DFT results

Mo2As2O in R-3m / LDA / density of states within about 0.4 eV of the Fermi level 0.684 states/eV per atom